r²SCAN gives Mg on Ga's site next to Zn on Ga's site in wurtzite GaN [P63mc] (in its lowest form at each charge) (remark: not checked against measurements) a lowest of the three principal elastic dipole components, charge -1, Fermi level pinned to the VBM (positive = lattice dilation) of 0.3 eV, an elastic dipole tensor, middle principal component, q = -1, E_F at VBM, positive if the defect expands the lattice of 6.6 eV and a largest principal value of the elastic dipole tensor in charge state -1 with the Fermi level at the VBM (positive for lattice expansion) of 8.8 eV.
HSE06 gives the S-Sn pair (S_As–Sn_Ga) in zinc-blende GaAs (global-minimum configuration found for each charge state) (remark: the pair may not be bound) a lowest of the three principal elastic dipole components, charge +2, Fermi level pinned to the VBM (positive = lattice dilation) of 5.1 eV, an elastic dipole tensor, middle principal component, q = +2, E_F at VBM, positive if the defect expands the lattice of 5.4 eV and a largest principal value of the elastic dipole tensor in charge state +2 with the Fermi level at the VBM (positive for lattice expansion) of 5.4 eV.